Calculated properties

We ran PBEsol ΔSCF on HSE06 geometries on a Zr atom (bonded to 7 O at 2.06 to 2.25 Å; 6.3 Å into the monoclinic ZrO2 from the interface) in a stack of ZrO2 (monoclinic, (001) orientation) on SiO2 (amorphous) (remark: atoms' shifts narrowly missed their lab check; one small model of the interface) and found that its shift in the zirconium 3d binding energy from its average in the interior of the monoclinic ZrO2 is -0.06 eV, its initial-state part of the Zr 3d shift (relative to the mean line inside the monoclinic ZrO2) is -0.07 eV and its final-state (screening) part of the Zr 3d shift (relative to the mean line inside the monoclinic ZrO2) is 0.01 eV.
When a Zr atom (bonded to 6 O at 2.06 to 2.33 Å; 2.3 Å from the defect's centre; 0.9 Å into the orthorhombic Hf0.5Zr0.5O2 from the interface) at an O vacancy (charge -2; 0.3 Å into the orthorhombic Hf0.5Zr0.5O2 from the interface) in a stack of orthorhombic Hf0.5Zr0.5O2(100)/amorphous SiO2 stack is calculated with HSE06 ΔSCF (remark: atoms' shifts narrowly missed their lab check; one small model of the interface; the alloy is an ordered stand-in), the core-level Zr 3d binding-energy shift (relative to the mean line inside the orthorhombic Hf0.5Zr0.5O2 without the defect) is -2.01 eV.
We ran r2SCAN ΔSCF on C at an interstitial site (C_i) in monoclinic zirconia (P21/c, monoclinic) (charge +4, atom: Zr with 7 O at 2.00 to 2.54 Å and 1 C at 2.76 Å, 2.8 Å from the defect) (remark: such values missed their lab check, which had only other elements) and found that its ΔEB(Zr 3d) relative to the perfect crystal is 0.99 eV, its initial-state component of the zirconium 3d XPS chemical shift, referenced to the defect-free host is 0.97 eV and its core-hole screening component of the zirconium 3d XPS chemical shift vs. the defect-free crystal is 0.02 eV.
We ran r2SCAN ΔSCF on a F-for-O substitution (FO) in HZO (HfZrO4) (Pc, monoclinic) (polar orthorhombic phase, Hf and Zr in alternate (001) planes, charge -1, on the O site with 2 Zr at 2.03 to 2.16 Å and 1 Hf at 2.13 Å, atom: Zr with 6 O at 2.09 to 2.51 Å and 1 F at 2.21 Å, 2.2 Å from the defect) (remark: such values missed their lab check, which had only other elements) and found that its ΔEB(Zr 3d) relative to the perfect crystal is -1.76 eV, its initial-state component of the zirconium 3d XPS chemical shift, referenced to the defect-free host is -0.80 eV and its core-hole screening component of the zirconium 3d XPS chemical shift vs. the defect-free crystal is -0.96 eV.
We ran HSE06 ΔSCF on a Zr atom (bonded to 6 O at 1.99 to 2.61 Å; 2.2 Å from the defect's centre; 0.6 Å into the amorphous ZrO2 from the interface) at an O vacancy (charge +2; 0.3 Å into the amorphous Al2O3 from the interface) in a stack of amorphous Al2O3 capped with amorphous ZrO2 (remark: atoms' shifts narrowly missed their lab check; one small model of the interface; includes a wider rearrangement of the stack; atoms move off their sites; the defect has rebonded away from its first site; not converged with the cell's size) and found that its change in the same atom's Zr 3d binding energy on introducing the defect is 0.59 eV.
When a Zr–O defect pair (Zr_Si–O_i) in alpha-quartz silica (P3221, trigonal) (charge -2, atom: Zr with 5 O at 1.96 to 2.04 Å, part of the defect) is calculated with r2SCAN ΔSCF (remark: such values missed their lab check, which had only other elements), the Zr 3d core-level shift with respect to Zr_Si in the 0 charge state is -2.43 eV, the Zr 3d BE shift due to initial-state effects, relative to the Zr-on-Si defect at q = 0 is -2.36 eV and the Zr 3d XPS shift due to final-state effects (referenced to zirconium substituting for silicon in the 0 charge state) is -0.07 eV.
When a Zr atom (bonded to 7 O at 2.09 to 2.39 Å; 2.3 Å from the defect's centre; 3.1 Å into the monoclinic ZrO2(010) from the electrode's outer plane) at an O vacancy (2.0 Å into the monoclinic ZrO2(010) from the electrode's outer plane) in a stack of monoclinic ZrO2(010) between TiN(001) electrodes with 5.5 more O per nm² is calculated with LAK ΔSCF on r2SCAN geometries (remark: atoms' shifts narrowly missed their lab check; one small model of the interface; includes a wider rearrangement of the stack; atoms move off their sites; the defect has rebonded away from its first site; without the defect, a final state screened by an electron from the metal, up to 1 eV under the poorly screened one; a final state screened by an electron from the metal, up to 1 eV under the poorly screened one), the change in the same atom's Zr 3d binding energy on introducing the defect is 0.15 eV.
We ran r2SCAN ΔSCF on a Zr atom (bonded to 4 O at 1.93 to 2.14 Å and 2 Pt at 2.78 to 2.93 Å; 2.3 Å into the amorphous ZrO2 from the electrode's outer plane) in a stack of amorphous ZrO2 between Pt(111) electrodes (remark: atoms' shifts narrowly missed their lab check; one small model of the interface; the shift's zero is unsure by a few tenths of an eV) and found that its zirconium 3d binding energy minus its average over the amorphous ZrO2 region 3 to 5.5 Å away from the metal is -0.70 eV.